Simulation summary

Calculations on Ni(tmeda)Cl2 adsorbed on Al-terminated NiAl(100) (tmeda: tetramethylethylenediamine) with RPBE//rev-vdW-DF2 (remark: the same calculation in rev-vdW-DF2 missed its lab check on binding energies; may be bound too weakly, as this method favours another spin; some starts fell apart, so it may be short-lived) yield a harmonic Gibbs free energy of adsorption at 10 Pa and 200 °C of -1.93 eV, a harmonic Gibbs free energy of adsorption at 10 Pa and 300 °C of -1.66 eV and a harmonic Gibbs free energy of adsorption at 10 Pa and 400 °C of -1.38 eV.
With HSE06 on r²SCAN geometries, we obtain for a Zn atom (bonded to 4 O; 3.32 Å from the defect) at interstitial H (charge +1; as a hydroxyl; nearest metals In at 2.6 Å, In at 2.6 Å, In at 2.8 Å, Zn at 2.9 Å and Zn at 3.1 Å) in indium zinc oxide (amorphous, 1 In per 1 Zn) (remark: such values missed their lab check; a learned potential made the glass; the sign means little, as η is near 1) a ⁶⁷Zn C_Q of -15.2 MHz.
Calculations on an O atom (bonded to 2 In and 1 Ga; 3.94 Å from the defect) at interstitial H (charge -1; as H on metal; nearest metals In at 1.9 Å, In at 2.0 Å, Ga at 3.2 Å, Ga at 3.2 Å and In at 3.5 Å) in indium gallium oxide (amorphous, 1 In per 2 Ga) with HSE06 on r²SCAN geometries (remark: such values missed their lab check; a learned potential made the glass; usually not the lowest form at this charge; includes a lasting rearrangement of the glass) yield a ¹⁷O quadrupolar coupling constant C_Q of 5.89 MHz.
Calculations on an O atom (bonded to 1 In and 2 Ga at 1.82 to 2.12 Å) in indium gallium oxide (amorphous, 1 In per 5 Ga) (undefected host, quenched structure no. 5) with LAK on r²SCAN geometries (remark: such values missed their lab check; a learned potential made the glass) yield a ¹⁷O quadrupolar coupling constant C_Q of 3.26 MHz.
Calculations on a Zn atom (bonded to 3 O at 1.83 to 1.94 Å) in gallium zinc oxide (amorphous, 1 Ga per 2 Zn) (undefected host, quenched structure no. 4) with r²SCAN with semicore states (remark: such values missed their lab check; a learned potential made the glass) yield a ⁶⁷Zn C_Q of 55.0 MHz.
Calculations on Au on the Mg site in rutile MgF₂ (space group No. 136) with HSE06 yield a dNN(Au–F) at q = -1 of 2.20 Å, an off-centre displacement of the Au atom at charge -1 of 0.03 Å, a dNN(Au–F) at q = -3 of 2.55 Å and an off-centre displacement of the Au atom at charge -3 of 1.52 Å.
Calculations on the aqueous cleavage of the Ge-O bond of Ge(OH)3-OSiH3 (a cluster model of SiGe's oxide) by oxalic acid (1 M etchant, 3 more waters treated explicitly, associative channel) with LC-ωPBE-D3(BJ)/SMD//B3LYP-D4 (remark: this method missed its lab check; in ωB97M-V/SMD it lies below a neighboring minimum, so is no barrier from that side) yield a free energy of the H-transfer transition state TS4 relative to the isolated reactants at 25 °C of 8.8 kJ/mol and a free energy of the sixth TS referenced to infinitely separated reactants (H transfer) at 25 °C of 31.5 kJ/mol.
Calculations on the CHOH adsorbate on molybdenum (321) with ethylbenzene preadsorbed at an areal density of 1.2 nm⁻² (1.67 nm² cell, PhEt: ethylbenzene) with RPBE//rev-vdW-DF2 (remark: the same calculation in rev-vdW-DF2 missed its lab check on clean surfaces; the clean surface's cell may differ in width) yield a ΔΔE_ads vs. clean surface (positive = weaker binding) of -0.17 eV.
Calculations on a Ge atom (bonded to 4 Si at 2.40 to 2.60 Å; 3.6 Å from the defect's centre; 0.9 Å into the Si0.5Ge0.5 from the interface) at a Si vacancy (charge -2; 3.5 Å into the Si0.5Ge0.5 from the interface) in a stack of pseudomorphic Si0.5Ge0.5 on Si(001) with r²SCAN ΔSCF on HSE06 geometries (remark: atoms' shifts narrowly missed their lab check; one small model of the interface) yield a Ge 2p core-level shift (CLS) from the mean binding energy inside the Si₀.₅Ge₀.₅ in the absence of the defect of -0.81 eV.
With HSE06, we obtain for an Al–Al defect pair (Al(Ge)–Al(Ge)) in diamond-cubic Ge (spin magnetic moments of 1 and 0 μB in charge states -1 and -2, respectively) (remark: the pair isn't bound at some charges; from an extrapolated curve; such values missed their lab check) a structural relaxation energy of the q = -1 state from the atomic positions of the q = -2 state of 0.13 eV and a Huang-Rhys parameter for charge state -1, from the relaxed geometry of charge state -2 of 7.5.
With r²SCAN+rVV10, we obtain for the reaction Ga(CH3)3(g) → Ga(CH3)2* + CH3* (dissociative adsorption; Ga(CH3)2 goes to the Sb atom and CH3 to the Ga atom) at two bonded surface atoms (bare Ga and bare Sb) on clean GaAs (110) (periodic surface cell, 1.35 nm²) a transition-state interatomic distance of the Ga–Sb bond made in the reaction of 2.66 Å, a transition-state interatomic distance of the C–Ga bond made in the reaction of 2.04 Å, a transition-state interatomic distance of the Ga–C bond broken in the reaction of 2.58 Å and a lower bound on the imaginary frequency of the transition state of 29 cm-1.
With B3LYP-D4/C-PCM, we obtain for the aqueous cleavage of the Si-O bond of Si(NH2)2(OH)-OSiH3 (a cluster model of silicon oxynitride) by HO2⁻ (keeping its O-O bond) (3 further explicit waters, etchant at 1 mol/L, associative path) (remark: this method missed its lab check; probably overstates the barrier, as another protonated group would leave first) a Gibbs energy change at 25 °C on going from the structure at the foot of the ωB97M-V barrier to the one at its top of 60.4 kJ/mol.
Calculations on a zero-bias MIM junction of FE ZrO₂(111) (Pca2_1) with Ru(0001) on both sides (6 cation planes thick, hcp Ru strained to fit the film, abrupt single-domain model, polarization counted from cubic fluorite, with 1/2 H added for each outermost cation at its top interface, polarized toward the top interface) with PBEsol with a finer k-mesh on r²SCAN+rVV10 geometries (remark: not checked against measurements; includes any change in the interface's reconstruction) yield a H incorporation energy at the interface vs. the stoichiometric interface and H₂ at 0 K (uncorrected) of -0.56 eV per H added.
Calculations on the F-43m GaP host with germanium incorporated at 1.56% of the phosphorus lattice positions (3.9×10²⁰ cm⁻³) (periodically doped with neutral impurities, r2SCAN cell parameters from before doping, excluding SOC) with r2SCAN (remark: the same calculation in HSE06 missed its lab check) yield a calculated doping-induced band gap change between the host-like band edges of -0.122 eV.
Calculations on a surface O atom (bonded to H and Zr, and to Ga of the adsorbate; accepting an H bond from O; 0.4 Å above the adsorbate-free surface's top heavy atom) beside intact adsorbed GaMe3 on hydroxylated monoclinic ZrO2(-111), with 4.5 bridging OH per nm² (coverage 0.75 per nm²) with HSE06 ΔSCF on r²SCAN+rVV10 geometries (remark: its lab check passed, but had no case like this; a bond of the surface opens) yield an O 1s core-level binding energy (CLBE, from the surface's pre-adsorption vacuum level, aligned to one measured peak) of 536.09 eV and a XPS chemical shift of O 1s from the substrate component of 1.46 eV.
With r2SCAN, we obtain for an extra Ir atom in borosilicate glass with four B to 15 Si (charge +3, Fermi level at mid-gap, mean over cells' lowest sites) (remark: not checked against measurements; the glass is a bond-switching model) a solution energy referenced to bulk Ir of 12.04 eV and a solution energy relative to a free Ir atom of 4.94 eV.
Calculations on CH₃NC(CH₃)NCH₂ adsorbed on the Al-terminated Ni₂Al₃(101̄1) surface with optB88-vdW//rev-vdW-DF2 (remark: the same calculation in rev-vdW-DF2 missed its lab check on binding energies) yield a harmonic Gibbs free energy of adsorption at 10 Pa and 200 °C of -2.62 eV, a harmonic Gibbs free energy of adsorption at 10 Pa and 300 °C of -2.31 eV and a harmonic Gibbs free energy of adsorption at 10 Pa and 400 °C of -2.01 eV.
Calculations on a 6-atom Sb cluster on Si(100)-(2×1), with one H on each dimer atom (lowest flat-lying form) with r²SCAN+rVV10 (remark: the flat form isn't level) yield a minimum Sb–Sb distance within the cluster of 2.66 Å, a shortest distance to a surface H atom of 3.00 Å, an overall charge state of the cluster from Bader charge analysis of 0.09 e, a net Hirshfeld spin moment of the cluster of 0.1 μB and a cluster–substrate binding energy excluding the relaxation of the detached cluster (positive = bound) of 0.72 eV.
With r²SCAN+rVV10, we obtain for a surface O atom (bonded to H and 3 La; donating an H bond to O; 0.1 Å below the adsorbate-free surface's top heavy atom) beside the adsorbed product of the step O-H* + O-Hf(C5H5)(NMe2)2* → (O)2Hf(C5H5)(NMe2)* + HNMe2 (earlier: HfCp(NMe2)3 binds at O-H and loses NMe2 as HNMe2) on hydroxylated h-La₂O₃(0001) with 10.0 OH nm⁻² (at a coverage of 0.83/nm²) (remark: one of several forms of this termination; the surface is metastable, as it has a lower form; the product may have lower forms) an O–H bond length of 0.97 Å, a smallest bond length d(O–La) of 2.48 Å, a maximum O–La bond length of 3.13 Å and a length of the hydrogen bond donated to oxygen, measured between H and the acceptor of 2.18 Å.
With PBE0-D3(BJ) on r²SCAN+rVV10 geometries, we obtain for the reaction Nb-O + HF → Nb-F + H-O of one molecule with one Nb-O bond in amorphous Nb2O5 (at one 1.79 Å bond picked for a low transition state, with the attacked Nb bonded to 6 O, and the leaving O to 2 Nb at an angle of 144° to the bond) (remark: a learned potential made the glass) a calculated gamma-point energy gap of the simulation cell before exposure to the molecule of 5.09 eV.
With r2SCAN, we obtain for P-4m2 InAlP₂ doped with 3.4×10^20 cm^-3 Te on P sites (1.56% substitution) (long-range-ordered alloy, regularly spaced neutral dopants, constrained to the pristine r2SCAN cell) (remark: not checked against measurements) a spin-orbit correction to the Fermi energy measured from the conduction band minimum of the undoped host with rigid bands at the same electron density of 0.023 eV.
Calculations on atomic N adsorbed on GaN(10-10), with one F on each top Ga and one H on each top N (surface coverage 1.01 /nm²) with r²SCAN+rVV10 (remark: not checked against measurements; at best metastable, as a reacted form is lower in r2SCAN+rVV10; a bond of the surface opens) yield an adsorbate binding energy Eb (more negative = stronger binding) of -1.03 eV and an adsorption energy relative to ½ N₂ of 3.76 eV.
Calculations on the band of the bend of IrH bonded to 9 Ir (the higher in wavenumber of 2 such; one mode per cell) at the reacting site before the step Me* + H* → CH4 (earlier: CH4 dissociates at a bond to H) on bare Ir(111) (1.0 nm² cell) with r²SCAN+rVV10 (remark: such values missed their lab check in r2SCAN+rVV10) yield an ω_harm of 460 cm-1 and a harmonic frequency of the deuterated isotopologue (D replacing H) of 327 cm-1.
Calculations on a Si atom (bonded to 4 F, and to O of the surface) of intact adsorbed SiF4 on hydroxyl-covered monoclinic HfO₂(001) with a bridging OH density of 7.6 × 10¹⁴ cm⁻² (at a coverage of 0.95/nm²) with PBEsol ΔSCF on r²SCAN+rVV10 geometries (remark: not checked against measurements) yield a Si 2p3/2 XPS peak shift in binding energy, referenced to Si with 4 bonded F neighbours in SiF₄ vapour of -3.17 eV.
With r²SCAN+rVV10//rev-vdW-DF2, we obtain for HCOOH* → COOH* + H* on ethylbenzene-precovered Ru(101̄5) (1.8 molecules/nm²) (1.69 nm² cell, PhEt: ethylbenzene) (remark: the same calculation in rev-vdW-DF2 missed its lab check on clean surfaces' barriers; the saddle is mainly another motion than the bond's breaking) a reverse activation barrier from the separately adsorbed products of 0.87 eV.
With PBEsol, we obtain for a cluster of 6 Fe atoms on the bare RuO₂(110) surface (no reaction with the surface) (remark: the same calculation in r2SCAN+rVV10 missed its lab check; rests on an intact structure that is metastable against reacting with the surface; the slab's magnetism may be an artefact) a ΔE(upright or heaped − flat-lying) of 0.25 eV.
With LDA, we obtain for anatase TiO₂ co-doped with 1 La and 1 Ta on Ti sites per 8 formula units (space group P1, fully optimized lattice, most stable atomic arrangement found, axes referred to ideal anatase with a ≤ b) (remark: the same calculation in r2SCAN+rVV10 missed its lab check; the cell is polar, so this may be a frozen ferroelectric's response) a proportion of the ionic dielectric response along a arising from the soft phonon of 0.12 and a soft-mode share of the c-axis lattice permittivity of 0.21.
With r²SCAN+rVV10, we obtain for a single Hf adatom on Nb(110) a minimum adatom–Nb distance in the ground-state adsorption geometry of 2.64 Å, an adatom height at the lowest-energy site, relative to the outermost atom of the clean surface of 1.93 Å, an atoms-in-molecules (AIM) charge at the lowest-energy site of 0.24 e and an abs(ms) of the adatom from Hirshfeld partitioning, lowest-energy adsorption site of 0.00 μB.
Calculations on Zr on the Zn site in ordered Mg₀.₂₅Zn₀.₇₅Se (space group No. 215) (ordered structure, atoms exchanged with the bulk elements) with HSE06 (remark: a hybrid suits this metal reservoir poorly; not checked against measurements) yield a defect formation energy at mid-gap of -0.05 eV, a favoured charge state with the Fermi energy at the middle of the band gap of 2 e, a formation energy E_f of the defect with charge +2 for a Fermi level at the top of the valence band of -2.69 eV, a formation energy E_f of the defect with charge +1 for a Fermi level at the top of the valence band of -1.29 eV and a formation energy E_f of the defect with charge 0 for a Fermi level at the top of the valence band of 1.17 eV.
With ωB97X-D3(BJ), we obtain for TS(Rh(CH₂CHCH₂)(CO) + H₂S → RhH(CH₂CHCH₂)(SH)(CO), gas-phase oxidative addition) (singlet reaction channel) a bond-breaking S···H distance of 1.87 Å, a Mayer bond order of the breaking S–H bond of 0.32, a length of the forming Rh–S bond of 2.31 Å, a Mayer bond order of the developing rhodium–sulfur bond of 0.80, a length of the forming Rh–H bond of 1.56 Å and a Mayer bond order of the developing rhodium–hydrogen bond of 0.68.
With HSE06 on r²SCAN geometries, we obtain for an O atom (bonded to 3 In; 3.69 Å from the defect) at an O vacancy (charge +2; the missing O was bonded to 2 In and 1 Ga; nearest metals In at 1.7 Å, Ga at 2.1 Å, In at 2.5 Å, Ga at 2.8 Å and Zn at 3.0 Å) in amorphous indium gallium zinc oxide with an atomic ratio of In:Ga:Zn = 2:3:1 (remark: such values missed their lab check; a learned potential made the glass; includes a lasting rearrangement of the glass) a ¹⁷O quadrupolar coupling constant C_Q of 5.80 MHz.
With DD-r²SCAN, we obtain for a Sc–H defect pair (Sc(Al)–Hᵢ) in 2H-AlN (most stable geometry for each charge state) (remark: not checked against measurements) a (+/-) transition level above the valence band of 3.69 eV, a pressure coefficient of the energy separation from the VBM up to the (+1/-1) level of 6 meV/GPa and a pressure coefficient of EC − ε(+1/-1) of 38 meV/GPa.